First-principles data

We ran DFT-LDA on the (100) surface of Al2PAs in Pmn21 (5.9 Å film) and found that its electron affinity (EA) is 4.7 eV.